Computed values

formula  system  functional  remark  log10 of the rate constant of the reaction from the adsorbed state in s⁻¹ (250 °C)
amorphous SiO2 with 4.1 OH per 100 Å² of surface  reaction Ru(acac)2(CO)2 → Ru(acac)2(CO)* + CO (Ru(acac)2(CO)2 = bis(acetylacetonato)dicarbonylruthenium), 1.45 nm² cell, gas at 10 Pa  transition-state theory on optB88-vdW//r2SCAN+rVV10  r2SCAN+rVV10 missed its lab check on sticking probabilities; one patch of a glass that a learned potential made; the slab has a lower form; with estimated vibrations  -6.3